formula	symmetry	case	measured	method	formation energy [eV per atom]
tetragonal BaMg4Si3	P4/mmm	-	-	DFT-r2SCAN	-0.33
hexagonal AlHf4N3	P63/mmc	-	-	DFT-r2SCAN	-1.54
Ba2Cu2NbF12	P-1	-	-	r2SCAN+U	-3.15
triclinic CaH4As2O8	P-1	-	-	r2SCAN+rVV10	-1.60
calcite-type GaBO3	-	-	-	DFT-r2SCAN	-2.34
rock-salt CsF	-	non-spin-polarized	CsF (cubic, Fm-3m): formation enthalpy = -553.5 kJ/mol (298 K)	DFT-r2SCAN	-2.86
cubic Co5O8	F-43m	-	-	DFT-r2SCAN	-1.22
SrV4O10	P-1	-	-	r2SCAN+U	-2.61